First-principles data

formula; space group; system; theory; remark; result; expt.
B8 Ca1 Mg1 Nb2; Immm, no. 71; -; DFT (PBEsol); without LO-TO splitting; top optical phonon 882 cm⁻¹; -
Fe1 Pb2; Fmmm, no. 69; -; HSE06 hybrid DFT; -; energy of formation 0.21 eV per atom; -
ZnGeP2; P-4m2; +1% biaxial strain in the (001) plane; HSE06 hybrid DFT; -; computed band gap 0.94 eV; unstrained ZnGeP2 (chalcopyrite, I-42d): band gap 2.2 eV (298 K)
Rh1 Sn1 Sr1; P4/nmm, no. 129; -; r2SCAN+D3(BJ)-ATM; -; volume 25.5 Å³ per atom; -